At the HSE level, F on O's site in amorphous WO3 (remark: this method failed its lab check; a learned potential made the glass; the carrier often lies away from the defect) shows a σ[ε(0/-1)] over sites, level referenced to the VBM of 0.20 eV and a σ[ε(+1/-1)] over sites, level referenced to the VBM of 0.18 eV. At the HSE level, a N atom occupying an O site in Zr33.33O66.67 glass (remark: this method failed its lab check; a learned potential made the glass) shows a σ[ε(+1/0)] over sites, level referenced to the VBM of 0.35 eV, a σ[ε(0/-1)] over sites, level referenced to the VBM of 0.45 eV and a σ[ε(+1/-1)] over sites, level referenced to the VBM of 0.37 eV. At the HSE level, Ga on Si's site in amorphous SiO2 (remark: this method failed its lab check; a learned potential made the glass; HSE06 spreads holes too much in silica; often metastable) shows a σ[ε(-1/-2)] over sites, level referenced to the VBM of 0.55 eV. At the HSE level, a Zn atom occupying an Y site in Y40O60 glass (remark: this method failed its lab check; a learned potential made the glass) shows a σ[ε(0/-1)] over sites, level referenced to the VBM of 0.24 eV. According to HSE, a Nb atom occupying a Ti site in Sr20Ti20O60 glass (remark: this method failed its lab check; a learned potential made the glass; the carrier often lies away from the defect) has a σ[ε(0/-1)] over sites, level referenced to the VBM of 0.33 eV and a σ[ε(+1/-1)] over sites, level referenced to the VBM of 0.22 eV. According to HSE, a C atom occupying an O site in Sn33.33O66.67 glass (remark: this method failed its lab check; a learned potential made the glass; often metastable) has a σ[ε(+2/0)] over sites, level referenced to the VBM of 0.11 eV. At the HSE level, a Nb atom occupying an Al site in Al25Si12.5O62.5 glass (remark: this method failed its lab check; a learned potential made the glass; HSE06 spreads holes too much in silica) shows a σ[ε(+2/+1)] over sites, level referenced to the VBM of 0.45 eV, a σ[ε(+1/0)] over sites, level referenced to the VBM of 0.43 eV, a σ[ε(0/-1)] over sites, level referenced to the VBM of 0.60 eV and a σ[ε(+1/-1)] over sites, level referenced to the VBM of 0.38 eV. At the HSE level, C on O's site in amorphous Sc2O3 (remark: this method failed its lab check; a learned potential made the glass) shows a σ[ε(+2/+1)] over sites, level referenced to the VBM of 0.18 eV, a σ[ε(+1/0)] over sites, level referenced to the VBM of 0.26 eV, a σ[ε(-1/-2)] over sites, level referenced to the VBM of 0.27 eV, a σ[ε(+2/0)] over sites, level referenced to the VBM of 0.21 eV, a σ[ε(+1/-1)] over sites, level referenced to the VBM of 0.23 eV and a σ[ε(0/-2)] over sites, level referenced to the VBM of 0.30 eV. According to HSE, a B atom occupying an Al site in Al28.57Mg14.29O57.14 glass (remark: this method failed its lab check; a learned potential made the glass; often metastable; the carrier often lies away from the defect) has a σ[ε(0/-1)] over sites, level referenced to the VBM of 0.31 eV. According to HSE, a Si atom occupying an O site in Ta28.57O71.43 glass (remark: this method failed its lab check; a learned potential made the glass) has a σ[ε(+2/+1)] over sites, level referenced to the VBM of 0.12 eV, a σ[ε(+1/0)] over sites, level referenced to the VBM of 0.34 eV, a σ[ε(0/-1)] over sites, level referenced to the VBM of 0.20 eV, a σ[ε(-1/-2)] over sites, level referenced to the VBM of 0.24 eV, a σ[ε(+2/0)] over sites, level referenced to the VBM of 0.18 eV and a σ[ε(0/-2)] over sites, level referenced to the VBM of 0.13 eV. According to HSE, B on Hf's site in amorphous La2Hf2O7 (remark: this method failed its lab check; a learned potential made the glass; the carrier often lies away from the defect) has a σ[ε(0/-1)] over sites, level referenced to the VBM of 0.14 eV. According to HSE, a S atom occupying a N site in Si40N40O20 glass (remark: this method failed its lab check in oxides; a learned potential made the glass; the carrier often lies away from the defect; often metastable) has a σ[ε(+2/+1)] over sites, level referenced to the VBM of 0.28 eV.